MgC₂S₂O₆F₆ (magnesium trifluoromethanesulfonate) (R3̄)
functional: hybrid DFT (HSE06)
computed band gap E_g: 9.0 eV

ordered Cu₂FeGe₀.₁₂₅Si₀.₈₇₅Se₄ (C2)
functional: hybrid DFT (HSE06)
computed band gap E_g: 1.8 eV

Hg₃SeS₂ (C2)
functional: hybrid DFT (HSE06)
computed band gap E_g: 1.8 eV

Ba₄Nb₆O₁₉ (I23)
functional: evGW0
computed band gap E_g: 3.4 eV